DFT results

r2SCAN+rVV10 predicts that monoclinic Co1 Rh1 Si2 (P2₁) has a density of 7.73 g/cm³, an energy above competing phases of 63 meV/atom, a cohesive energy of 5.73 eV/atom and a states at Fermi level of 0.14 per eV per atom.
PBE predicts that monoclinic Cr3 K1 S2 Se3 (P2₁/m) has a density of 4.39 g/cm³ and a cohesive energy of 3.79 eV/atom.
PBE gives tetragonal Ge1 Ta8 Te2 (I4/mmm) a density of 13.20 g/cm³, a cohesive energy of 6.88 eV/atom and a states at Fermi level of 0.95 per eV per atom.
r2SCAN predicts that hexagonal BaZrSe3 (P63/mmc) has a density of 5.33 g/cm³, a cohesive energy of 4.94 eV/atom and a states at Fermi level of 0.03 per eV per atom.
r2SCAN+rVV10 gives W3Se4Br4 (P3m1) a density of 7.56 g/cm³, an energy above competing phases of -45 meV/atom and a cohesive energy of 4.44 eV/atom.
r2SCAN+rVV10 gives CsScI3 (P63/mmc) a density of 4.65 g/cm³, an energy above competing phases of 35 meV/atom and a cohesive energy of 3.37 eV/atom.
r2SCAN gives sulvanite Cu₃NbSe₄ a density of 5.48 g/cm³ and a cohesive energy of 4.14 eV/atom.
r2SCAN gives U3BiN (Pm-3m) a density of 13.57 g/cm³, a cohesive energy of 5.26 eV/atom and a states at Fermi level of 1.708 per eV per atom.
r2SCAN+rVV10 predicts that monoclinic Cu2 Ge1 Te3 (Cc) has a density of 6.11 g/cm³, an energy above competing phases of 15 meV/atom and a cohesive energy of 3.40 eV/atom. Experiment gives Cu2 Ge1 Te3 (phase not stated) a density of 5.92 g/cm³.
r2SCAN+rVV10 predicts that HgCdAsI (Pmma) has a density of 6.48 g/cm³, an energy above competing phases of 16 meV/atom and a cohesive energy of 1.95 eV/atom.
r2SCAN gives scheelite LaNbO₄ a density of 5.78 g/cm³, an energy above competing phases of -83 meV/atom and a cohesive energy of 7.05 eV/atom. In the lab, LaNbO4 (monoclinic, C2/c) shows a density of 5.906 g/cm³ (powder, X-ray density, XRD unit cell).
r2SCAN+rVV10 gives rhombohedral La2 Ni2 Se1 (R3̄m) a density of 6.88 g/cm³, an energy above competing phases of 27 meV/atom, a cohesive energy of 5.24 eV/atom and a states at Fermi level of 0.84 per eV per atom.
r2SCAN+rVV10 predicts that monoclinic O8 Te3 (C2) has a density of 5.89 g/cm³, an energy above competing phases of 18 meV/atom and a cohesive energy of 3.78 eV/atom.
r2SCAN predicts that LiTi4Ga5 (P4/m) has a density of 5.97 g/cm³, an energy above competing phases of 11 meV/atom, a cohesive energy of 3.94 eV/atom and a states at Fermi level of 0.62 per eV per atom.
r2SCAN predicts that Gd2MoO6 (Ccce) has a density of 7.00 g/cm³ and a cohesive energy of 6.55 eV/atom.
r2SCAN predicts that rhombohedral Na3 O3 S1 V1 (R3c) has a density of 2.61 g/cm³, an energy above competing phases of -7 meV/atom and a cohesive energy of 4.52 eV/atom.
r2SCAN predicts that tetragonal Ba2 Bi1 Pb5 (I4/mmm) has a density of 9.38 g/cm³, an energy above competing phases of 40 meV/atom, a cohesive energy of 3.04 eV/atom and a states at Fermi level of 0.49 per eV per atom.
r2SCAN predicts that rhombohedral Mn2 O6 Tc1 Ti1 (R3) has a density of 5.36 g/cm³, an energy above competing phases of 10 meV/atom and a cohesive energy of 5.75 eV/atom.
r2SCAN+rVV10 predicts that orthorhombic As1 Ir1 Te1 (Pca2₁) has a density of 11.07 g/cm³ and a cohesive energy of 4.90 eV/atom. When As1 Ir1 Te1 (pyrite-type derivative) is measured, the density is 11.19 g/cm³ (298 K, X-ray density).
r2SCAN gives trigonal Al2 Co1 Cu1 Ni2 (P3̄m1) a density of 7.10 g/cm³, an energy above competing phases of 39 meV/atom, a cohesive energy of 4.60 eV/atom and a states at Fermi level of 0.33 per eV per atom.
PBE predicts that tetragonal Cr2 Cs1 O1 S2 (P4/mmm) has a density of 4.42 g/cm³, an energy above competing phases of 46 meV/atom, a cohesive energy of 4.18 eV/atom and a states at Fermi level of 0.53 per eV per atom.
r2SCAN predicts that tetragonal Ce1 Fe1 Ge3 (I4mm) has a density of 7.40 g/cm³, an energy above competing phases of 18 meV/atom, a cohesive energy of 4.48 eV/atom and a states at Fermi level of 0.50 per eV per atom.
r2SCAN+U gives Ba3Ni2O4(PO4)2 (P-3m1) a density of 5.04 g/cm³, an energy above competing phases of 49 meV/atom and a states at Fermi level of 0.21 per eV per atom.
r2SCAN gives monoclinic Cu1 F4 K1 (C2/m) a density of 3.02 g/cm³ and a cohesive energy of 3.51 eV/atom.